Computed values

[HSE06] BN [No. 216], interstitial B, N↑ − N↓ equivalent to 0 μB at q = +1 and 1 μB at q = 0, higher-lying local minimum at q = +1 (remark: such values missed their lab check): energy released on relaxing charge state +1 from the equilibrium geometry of charge state 0 to its own = 1.02 eV, energy released on relaxing charge state 0 from the equilibrium geometry of charge state +1 to its own = 2.40 eV
[r2SCAN] ordered Hf0.5Zr0.5O2 [No. 7], Ge at the Hf position, μ_tot(q = 0) = 0 μB, μ_tot(q = -1) = 1 μB (remark: one charge is never the lowest (negative U); such values missed their lab check): energy released on relaxing charge state 0 from the equilibrium geometry of charge state -1 to its own = 1.63 eV
[HISS] Si2N2O [Cmc21], Cu on Si's site, net spin 3 μB at charge 0 and 2 μB at charge -1 (remark: such values missed their lab check): energy released on relaxing charge state 0 from the equilibrium geometry of charge state -1 to its own = 0.95 eV, Huang–Rhys factor S for relaxation in charge state 0 from the geometry of charge state -1 = 17, ħΩ (charge 0, 0/-1 configuration coordinate) = 48 meV, energy released on relaxing charge state -1 from the equilibrium geometry of charge state 0 to its own = 1.05 eV, Huang–Rhys factor S for relaxation in charge state -1 from the geometry of charge state 0 = 17, ħΩ (charge -1, 0/-1 configuration coordinate) = 52 meV
[HISS] bixbyite In2O3 [No. 206], vacant In site next to Ga at the In position, first In site 6-coordinate by O, mean 2.19 Å, second In site 6-coordinate by O, mean 2.19 Å, spin-only moments 1 μB (charge -2) and 0 μB (charge -3), charge -3 in a higher-lying local minimum (remark: one charge is never the lowest (negative U); such values missed their lab check): energy released on relaxing charge state -2 from the equilibrium geometry of charge state -3 to its own = 1.45 eV, Huang–Rhys factor S for relaxation in charge state -2 from the geometry of charge state -3 = 49, ħΩ (charge -2, -2/-3 configuration coordinate) = 27 meV, energy released on relaxing charge state -3 from the equilibrium geometry of charge state -2 to its own = 1.50 eV, Huang–Rhys factor S for relaxation in charge state -3 from the geometry of charge state -2 = 47, ħΩ (charge -3, -2/-3 configuration coordinate) = 29 meV
[HSE06] m-HfO2, interstitial H next to Sn at the Hf position, μ_tot(q = -2) = 1 μB, μ_tot(q = -3) = 0 μB (remark: one charge is never the lowest (negative U); the pair isn't bound at some charges; such values missed their lab check): energy released on relaxing charge state -2 from the equilibrium geometry of charge state -3 to its own = 1.24 eV, Huang–Rhys factor S for relaxation in charge state -2 from the geometry of charge state -3 = 33, ħΩ (charge -2, -2/-3 configuration coordinate) = 32 meV, energy released on relaxing charge state -3 from the equilibrium geometry of charge state -2 to its own = 1.19 eV, Huang–Rhys factor S for relaxation in charge state -3 from the geometry of charge state -2 = 33, ħΩ (charge -3, -2/-3 configuration coordinate) = 30 meV
[HISS] alpha-Al2O3 [R-3c], interstitial Al, net spin 0 μB at charge +3 and 1 μB at charge +2 (remark: one charge is never the lowest (negative U); such values missed their lab check): energy released on relaxing charge state +3 from the equilibrium geometry of charge state +2 to its own = 3.36 eV, Huang–Rhys factor S for relaxation in charge state +3 from the geometry of charge state +2 = 52, ħΩ (charge +3, +3/+2 configuration coordinate) = 61 meV, ħΩ (charge +2, +3/+2 configuration coordinate) = 59 meV, photoluminescence linewidth at 0 K for recombination of a valence-band hole with the defect in charge state +2 = 0.97 eV
[HISS] 4H-SiC, vacant Si site next to B at the C position, on the hexagonal site of Si and the quasi-cubic site of C, magnetic moment 1 μB at charge 0 and 2 μB at charge -1, metastable configuration at charge 0 (remark: the same atoms are lower as another defect; may be a broken-symmetry spin state; such values missed their lab check): energy released on relaxing charge state 0 from the equilibrium geometry of charge state -1 to its own = 0.31 eV, Huang–Rhys factor S for relaxation in charge state 0 from the geometry of charge state -1 = 5.4, ħΩ (charge 0, 0/-1 configuration coordinate) = 47 meV, energy released on relaxing charge state -1 from the equilibrium geometry of charge state 0 to its own = 0.30 eV, Huang–Rhys factor S for relaxation in charge state -1 from the geometry of charge state 0 = 5.4, ħΩ (charge -1, 0/-1 configuration coordinate) = 45 meV
[HSE06] wurtzite ZnO [P63mc], Ni on Zn's site, net spin 3 μB at charge +1 and 2 μB at charge 0 (remark: such values missed their lab check): energy released on relaxing charge state +1 from the equilibrium geometry of charge state 0 to its own = 0.88 eV, Huang–Rhys factor S for relaxation in charge state +1 from the geometry of charge state 0 = 16, ħΩ (charge +1, +1/0 configuration coordinate) = 51 meV, energy released on relaxing charge state 0 from the equilibrium geometry of charge state +1 to its own = 0.93 eV, Huang–Rhys factor S for relaxation in charge state 0 from the geometry of charge state +1 = 18, ħΩ (charge 0, +1/0 configuration coordinate) = 49 meV
[r2SCAN with HSE06 band edges] zinc-blende GeSi [F-43m], Mn on Ge's site (remark: unreliable, as a larger cell changes the relaxation energy greatly; this method missed its lab check on levels): reorganization energy for hole capture by the q = -1 defect = 0.13 eV
[r2SCAN] InGaZnO4 [No. 10], W at the In position next to Sn at the In position, cation-ordered, two In sites, one 6-fold O-coordinated at a mean 2.19 Å, the other 6-fold O-coordinated at a mean 2.19 Å, total moment 1 μB (charge +3) and 2 μB (charge +2), metastable at charge +2 (remark: the pair isn't bound at some charges; such values missed their lab check): energy released on relaxing charge state +3 from the equilibrium geometry of charge state +2 to its own = 0.91 eV, Huang–Rhys factor S for relaxation in charge state +3 from the geometry of charge state +2 = 19, ħΩ (charge +3, +3/+2 configuration coordinate) = 41 meV, ħΩ (charge +2, +3/+2 configuration coordinate) = 39 meV, photoluminescence linewidth at 0 K for recombination of a valence-band hole with the defect in charge state +2 = 0.49 eV
[DD-r2SCAN] beta-Ga2O3, Sr at the Ga position, on Ga bonded to 6 O at 2.00 Å on average, magnetization 1 μB per cell at charge 0 and 0 μB per cell at charge -1 (remark: the same atoms are lower as another defect; such values missed their lab check): energy released on relaxing charge state 0 from the equilibrium geometry of charge state -1 to its own = 1.18 eV, Huang–Rhys factor S for relaxation in charge state 0 from the geometry of charge state -1 = 33, ħΩ (charge 0, 0/-1 configuration coordinate) = 30 meV, energy released on relaxing charge state -1 from the equilibrium geometry of charge state 0 to its own = 1.40 eV, Huang–Rhys factor S for relaxation in charge state -1 from the geometry of charge state 0 = 33, ħΩ (charge -1, 0/-1 configuration coordinate) = 37 meV
[r2SCAN] AlN, Ir at the Al position, N↑ − N↓ equivalent to 2 μB at q = -2 and 1 μB at q = -3, higher-lying local minimum at q = -3 (remark: such values missed their lab check): energy released on relaxing charge state -2 from the equilibrium geometry of charge state -3 to its own = 0.84 eV, Huang–Rhys factor S for relaxation in charge state -2 from the geometry of charge state -3 = 33, ħΩ (charge -2, -2/-3 configuration coordinate) = 21 meV, energy released on relaxing charge state -3 from the equilibrium geometry of charge state -2 to its own = 0.73 eV, Huang–Rhys factor S for relaxation in charge state -3 from the geometry of charge state -2 = 27, ħΩ (charge -3, -2/-3 configuration coordinate) = 21 meV